First-principles data

crystal & space group & functional & ratio of bulk modulus to shear modulus & longitudinal wave velocity [km s⁻¹] & v$_{t}$ [km s⁻¹] & average sound velocity [km s⁻¹] & T$_{D}$ [K] & minimum lattice thermal conductivity [W m⁻¹ K⁻¹] \\
\hline
Y$_{2}$ScN$_{3}$ & Immm & r2SCAN & 1.33 & 8.17 & 5.01 & 5.53 & 689 & 1.8 \\
Ba$_{3}$HfTi$_{2}$O$_{9}$ & P$\bar{3}$m1 & r2SCAN & 1.55 & 6.90 & 4.06 & 4.50 & 566 & 1.5 \\